First-principles data

Within HSE06@PBE, the (112̄0) facet of sodium metaniobate (NaNbO₃) in No. 161 (10.8 Å film) is found to have an ionization energy of 7.72 eV.

Within HSE06, the (112̄0) facet of CGa₂S in No. 160 (10.5 Å film) is found to have an electron affinity of 3.63 eV.

MnFeCo6Si8 in R3 was studied in revPBE (remark: doubtful: it includes the strain energy of another functional's geometry), where its formation energy equals -0.48 eV per atom.

Ge4SSe3 in Pmc21 was studied in HSE06@PBE, where its computed smallest direct gap equals 1.496 eV.